Simulation summary

Formula, Symmetry, Case, Method, Remark, Electron affinity χ [eV]
MnFe2F8, I-42m, "(101) surface, 8.7 Å film", r2SCAN meta-GGA, not the ground state, 7.4
In3Al2PSb4, Cm, "(010) surface, 8.8 Å film", r2SCAN meta-GGA, -, 3.9
(311) fluorite CaF2 surface, -, 21.2 Å film, vdW-DF3-opt2, -, 2.0
(001) GaAl4N5 surface, "Immm, no. 71", 7.2 Å film, TASK, -, 2.7
(100) Al2BP2As surface, "I-4m2, no. 119", 3.6 Å film, r2SCAN meta-GGA, -, 3.4
RbLiPbCl6, P312, "(11-20) surface, 9.9 Å film", HSE06 hybrid DFT, -, 6.0
ZnHfN2, P3m1, "(11-20) surface, 4.8 Å film", DFT (PBEsol), -, 2.5
(100) AgGaS2 surface, "Pmn2_1, no. 31", 3.9 Å film, DFT (PBEsol), -, 3.8